La6IrO12 (space group R-3)
functional: r2SCAN
remark: doubtful: two programs disagree under PBEsol
median energy of the optical transitions: 6.988 eV

Ga5N3As2 (space group No. 5)
functional: PBEsol
median energy of the optical transitions: 4.449 eV

InAl2As3 (space group Cc)
functional: mBJ
median energy of the optical transitions: 4.664 eV

zinc-blende MgSe (space group No. 216), ε_biax = +1.5% in the (001) plane
functional: mBJ
median energy of the optical transitions: 7.319 eV

Cu2AlBS4 (space group No. 5)
functional: revTPSS
median energy of the optical transitions: 5.997 eV

Sc4P2SbAsO16 (space group No. 71), +2.4% strain applied along the [010] axis
functional: PBEsol
median energy of the optical transitions: 8.188 eV
energy relative to the unstrained cell: 5.286 meV/atom
uniaxial stress, positive in tension: 6.969 GPa

Sc2AlNbO7 (space group C2/m), C2/m order with 100% unlike pairs
functional: HSE12
median energy of the optical transitions: 10.31 eV

Hf3TiSe8 (space group No. 166), in the Hf3ZrSe8 lattice
functional: r²SCAN+D3(BJ)
median energy of the optical transitions: 2.962 eV

Y6ScInN8 (space group No. 10)
functional: r²SCAN-L
median energy of the optical transitions: 4.689 eV

AuCl3 (space group No. 14)
functional: OFR2
median energy of the optical transitions: 4.155 eV

Al5Ga3N8 (space group No. 21)
functional: r2SCAN
median energy of the optical transitions: 9.415 eV

Ba2SnO2Te2 (space group No. 11)
functional: r2SCAN
median energy of the optical transitions: 5.472 eV

CaSn2S3 (space group No. 164)
functional: BEEF-vdW
median energy of the optical transitions: 3.482 eV

ThTlAuSe3 (space group No. 63)
functional: r2SCAN
median energy of the optical transitions: 4.412 eV

GaAlO3 (space group No. 36)
functional: r²SCAN+D3(BJ)
median energy of the optical transitions: 11.79 eV

chalcopyrite CuBSe2 (space group I-42d), +1% biaxial strain in the (100) plane
functional: r2SCAN
median energy of the optical transitions: 4.987 eV
energy relative to the unstrained cell: 1.526 meV/atom
mean in-plane stress, positive in tension: 1.478 GPa

KAlSiO4 (space group No. 82), under biaxial strain of -1.5% in the (001) plane, other dimensions fixed
functional: mBJ
median energy of the optical transitions: 16.85 eV

TaVP2O10 (space group P4mm), at 6 GPa
functional: r2SCAN
median energy of the optical transitions: 6.654 eV

SrCaAl2O5 (space group No. 8)
functional: r2SCAN
median energy of the optical transitions: 11.14 eV

Mg2Ta2O7 (space group C2/m), -1% uniaxial strain along [100]
functional: mBJ
median energy of the optical transitions: 10.42 eV

RuAg2O2F4 (space group No. 12)
functional: HSE06+BSE
median energy of the optical transitions: 4.002 eV

Ag2InGaGeO6 (space group No. 5)
functional: mBEEF
median energy of the optical transitions: 7.914 eV

SbOCl (space group No. 129), in the SbOBr lattice
functional: r²SCAN+D3(BJ)
median energy of the optical transitions: 5.880 eV

PbS (space group No. 63), under 2 GPa pressure
functional: HSE06
median energy of the optical transitions: 3.810 eV

ZnIn2O4 (space group No. 63)
functional: PBEsol
median energy of the optical transitions: 6.603 eV

Li2BaSiO4 (space group No. 121), ε_biax = +1% in the (100) plane
functional: PBEsol
median energy of the optical transitions: 10.31 eV
energy relative to the unstrained cell: 0.808 meV/atom
mean in-plane stress, positive in tension: 1.294 GPa

GaVO4 (space group P2/c), on the lattice of GaTaO4
functional: PBEsol
median energy of the optical transitions: 3.891 eV

WSCl4 (space group No. 2)
functional: r²SCAN+rVV10
median energy of the optical transitions: 4.792 eV

Zr2HfS2Se4 (space group No. 156), ε_biax = +0.75% in the (0001) plane
functional: rev-vdW-DF2
median energy of the optical transitions: 2.568 eV
energy relative to the unstrained cell: 1.100 meV/atom
mean in-plane stress, positive in tension: 1.037 GPa

Ti3Si4C7 (space group No. 160), under 3 GPa pressure
functional: r2SCAN
median energy of the optical transitions: 4.315 eV

Mg2AsN3 (space group No. 36), +3.38% shear deformation between [100] and [001]
functional: PBEsol
median energy of the optical transitions: 7.483 eV
energy relative to the unstrained cell: 3.373 meV/atom
shear stress: 2.641 GPa

BeAg2F4 (space group No. 121)
functional: PBEsol
median energy of the optical transitions: 8.249 eV